With r2SCAN, we obtain for the (021) surface of Ca2PN3 [Cmce] (ending in Ca over N, Ca (out of CaN), N (out of CaN), P, N and Ca) an outer atoms move out from slab middle (Ca) of -0.12 Å. Calculations on the (201) surface of Zr2MoO6 [P-1] (ending in Zr2MoO6 over Zr2MoO6) with r²SCAN+U yield an outer atoms move out from slab middle (Zr) of -0.10 Å and an outer atoms move out from slab middle (Mo) of -0.31 Å. With r2SCAN, we obtain for BaPtGa2(010) [Cmcm] (outermost layer Ba, subsurface 2 Ga) an outer atoms move out from slab middle (Ba) of -0.23 Å. Calculations on EuSn(001) [Cmcm] (outermost layer half a plane of EuSn, subsurface EuSn) with r2SCAN yield an outer atoms move out from slab middle (Eu) of -0.06 Å and an outer atoms move out from slab middle (Sn) of 0.02 Å.